Computed values

Ag2Al6AsP3Te4 (Fmm2); HISS; calculated band gap Eg 1.54 eV
Al₂GeO₅ (Cmcm); r²SCAN; directionally averaged hole effective mass (harmonic mean) 2.081 m₀
NdRu₂P₂ (I4/mmm), (100) slab, 4.0 Å slab; GGA-PBEsol (remark: not the ground state); average nearest-neighbor distance 2.387 Å; extent of the slab's atomic coordinates along the surface normal 2.011 Å; shortest interatomic distance 2.256 Å
BaPd₄B (Pnma), platinum substituting for palladium (Pt_Pd) (11-fold site), 1 of 16 replaced; HSE03; density of states N(E) averaged over approximately EF ± 0.4 eV 0.244 states/eV per atom
Mn6Ge2P (P-62m), (10-10) surface, 16.4 Å film; GGA-PBEsol; net spin moment 1.22 μB per atom
Pd5HgAs (P4/mmm), Cu substituting for Pd (12-fold site), 1 in 20; HISS; density of states N(E) averaged over approximately EF ± 0.4 eV 0.217 states/eV per atom
η-TiNi₃ (P6₃/mmc), (0001) slab, 10.3 Å slab; MEAM (force field); surface energy per unit area 2.10 J/m^2
Cu₂GeS₂Te (Imm2), (100) slab, 5.9 Å slab; HSE; work function 5.73 eV
TiGaF₅ (C2/c), scandium substituting for titanium (Sc_Ti), 1 of 4 replaced; HSE; calculated widest gap in the density of states around EF 2.831 eV; calculated energy separation between the highest filled and lowest empty states 1.952 eV; net μ_spin per cell 1 μ_B
Sc₂Ru₃Ni (R3̄m); MGGAC; calculated band gap Eg 0.00 eV
alpha-UO₃ (P3̄m1), (101̄0) slab, 16.3 Å slab; SevenNet-0 (machine-learned potential); surface energy per unit area 0.43 J/m^2
W2Mo3, (110) film, about 9 Å thick, with Co for the outermost Mo; GGA-PBEsol; calculated band gap Eg 0.00 eV
In2Ga2S3Se (Cm), sheet, 2 layers; EV93 (remark: doubtful); E_vac − E_VBM 5.77 eV
Sr₄Ta₂PN₅ (P1), middle one of the dopant pairs; optB88-vdW (remark: doubtful: it includes the strain energy of another functional's geometry); energy change ΔE on forming the pair from isolated defects -0.469 eV
Y2Si2O7 (P21/m), Se substituting for O (site 5 of 5), 1 in 28; HSE; length of lattice vector a 5.076 Å; lattice constant b 8.184 Å; unit cell dimension c 7.388 Å; mean nearest-neighbor distance dNN of the dopant site 2.170 Å; atomic volume change ΔΩ/Ω0 2.969 %
NaSe (P6₃/mmc), (112̄0) slab, 7.0 Å slab; HSE; E_vac − E_CBM 3.13 eV